Computed values

1. intermediate minimum on the potential energy surface for the gas-phase ligand exchange AlF3 + Ga(CH3)3 → Al(CH3)F2 + Ga(CH3)2F, singlet, with both the old and the new bonds: ωB97X-D3(BJ) Al-F bond length (bond that breaks during the reaction) 1.75 Å, Mayer bond order for the aluminum–fluorine bond that undergoes cleavage in the reaction 0.74, Ga-C bond length (bond that breaks during the reaction) 2.22 Å, Mayer bond order for the gallium–carbon bond that undergoes cleavage in the reaction 0.49, aluminum–carbon distance for the bond that the reaction forms 2.06 Å, Mayer bond order of the Al–C bond formed in the reaction 0.70
2. a-In-Zn-O (cation ratio In:Zn = 5:1), O atom (neighbours In at 2.14 Å (which has 6 O), In at 2.14 Å (5 O), Zn at 2.15 Å (5 O), In at 2.25 Å (6 O)), defect-free, quenched sample 6, 1 eV broadening, energy scale calibrated to ZnO's measured peak: r2SCAN with a full core hole (remark: not checked against measurements; a learned potential made the glass) peak absorption cross section at the oxygen K edge (1st peak out of 3) 0.97 Mb, peak absorption cross section at the oxygen K edge (2nd peak out of 3) 0.79 Mb, O K-edge XANES peak cross-section (peak 3 of 3) 0.34 Mb
3. reaction of SiF4 with CH3SH to form SiF3SCH3 and HF in the gas phase: PBE0-D3(BJ)//ωB97X-D3(BJ) ΔH_rxn at 298 K 79.3 kJ/mol
4. monoclinic zirconium(IV) oxide in P21/c, Pt at the Zr position (PtZr), net spin 1 μB at charge +1 and 0 μB at charge 0: DD-r2SCAN (remark: the host also self-traps holes; such values missed their lab check) vertical emission energy for recombination of a valence band hole with the defect in charge state 0 0.31 eV, vertical excitation energy from the VBM to the defect level, initial charge state +1 2.29 eV
5. glassy Ga2O3, Ga atom (bonded to 4 O; 3.40 Å from the defect) at interstitial H (charge -1; as a hydroxyl; nearest metals Ga at 2.4 Å, Ga at 2.6 Å, Ga at 2.8 Å, Ga at 2.8 Å and Ga at 2.9 Å): HSE06 on r2SCAN geometries (remark: such values missed their lab check; a learned potential made the glass; metals trap two of the electrons) ⁷¹Ga C_Q -18.1 MHz
6. H atom transfer from adsorbed CH3NH2 to the Si-terminated Mo5Si3(110) surface, leaving CH3NH*: harmonic transition-state theory on rev-vdW-DF2 (remark: this method missed its lab check on barriers) log10 of the forward rate constant in s⁻¹ at 200 °C 5.7, log10 of the forward rate constant in s⁻¹ at 300 °C 6.9, log10 of the forward rate constant in s⁻¹ at 400 °C 7.7, log10 of the backward rate constant in site⁻¹ s⁻¹ at 300 °C and unit coverages -1.3, log10 of the probability of reaction per surface impingement from the gas at 300 °C -1.0
7. titanium monosilicide in Pnma, Cr_i migration, axes b < c < a: optB86b-vdW on r2SCAN geometries (remark: not checked against measurements) energy barrier for migration parallel to [010] 0.79 eV, Em (3D) 1.21 eV, dissolution energy of Cr at the rate-limiting saddle point (reference: bulk chromium) 4.63 eV
8. clean GaSb(110), reaction In (adatom) + Ga (top layer) → In (top layer) + Ga (adatom) (incorporation of an adatom), 1.58 nm² cell: r2SCAN+rVV10 ⟨r⟩ of the In–host bonds with In embedded in the topmost layer 2.78 Å
9. pristine Co(0001), ordered monolayer of the thiol C6H5F9S (R-SH → RS* + ½ H2, R = 1H,1H,2H,2H-perfluorohexyl), 3.17 molecules per nm², 1 per cell: rev-vdW-DF2 (remark: this kind of calculation missed its lab check; such tilts were far too large) tail-group tilt (from surface normal) 40 degrees
10. aqueous reaction in which the HO2⁻ anion oxidizes the silicon–germanium bond of the SiGe model cluster Si(OH)F2-GeH3, 3 further explicit waters, etchant at 1 mol/L, multistep oxidation: ωB97M-V/SMD//B3LYP-D4 (remark: this method missed its lab check; no saddle was found, so a constrained structure stands in for it) free energy of the Si–O bond-forming transition state TS1 relative to the isolated reactants at 25 °C 14.7 kJ/mol
11. reaction [Ir(H2O)6]³⁺ + C2H8N2 ⇌ [Ir(C2H8N2)(H2O)4]³⁺ + 2 H2O in aqueous solution, ligand, in any protonation state: ethylenediamine: DLPNO-CCSD(T)/CBS//B3LYP-D4 plus ωB97M-V/SMD solvation with no outer waters (remark: the same calculation in ωB97M-V/SMD missed its lab check; the method's mean absolute error on like measurements is 9.5 log units) log10 of the association constant at 25 °C 37.6
12. amorphous In-Ga oxide (In:Ga = 1:5), O atom (bonded to 3 Ga; 3.36 Å from the defect) at an O vacancy (charge 0; the missing O was bonded to 3 Ga; nearest metals Ga at 1.5 Å, Ga at 1.6 Å, Ga at 2.3 Å, In at 3.5 Å and Ga at 3.7 Å): r2SCAN (remark: not checked against measurements; a learned potential made the glass; with the core hole its sign may differ) O 1s XPS binding energy shift (initial-state approximation) referenced to the mean of all O sites in the defect-free film 0.94 eV, O 1s binding energy shift in the initial-state approximation, relative to the same atom without the defect 0.00 eV
13. gaseous MoCpH, name: (cyclopentadienyl)hydridomolybdenum: binary-encounter-Bethe (BEB) theory on G0W0 levels//ωB97X-D3(BJ) (remark: not checked against measurements; a ground state's spin is unsure) peak electron-impact TICS 19.6 Å², peak position of the electron-impact ionization cross section 66 eV
14. palladium at the Σ5 (310)[001] symmetric tilt grain boundary in bcc molybdenum, one solute atom per 0.78 nm²: r2SCAN (remark: not checked against measurements) ΔE_seg,FS from substitutional bulk Mo, minimum-energy site on either fracture surface, negative if bound -1.95 eV
15. decomposition of surface-bound CHCHCHCCHCH to surface-bound CHCHCCHCCH and hydrogen adatom on Rh(100): rev-vdW-DF2 (remark: not checked against measurements) ΔE of reaction with adsorbates at infinite separation -0.26 eV
16. a-Ga-Zn-O (cation ratio Ga:Zn = 1:2), Zn atom (bonded to 4 O; 3.43 Å from the defect) at interstitial H (charge +1; as a hydroxyl; nearest metals Zn at 2.2 Å, Ga at 2.5 Å, Zn at 2.5 Å, Zn at 2.9 Å and Ga at 3.0 Å): HSE06 on r2SCAN geometries (remark: such values missed their lab check; a learned potential made the glass) ⁶⁷Zn quadrupolar coupling constant C_Q 29.3 MHz